DFT results

Calculations on Bi1 O7 Pb1 Re1 (space group R-3) with G0W0 from r2SCAN yield a computed G0W0 band gap of 2.92 eV.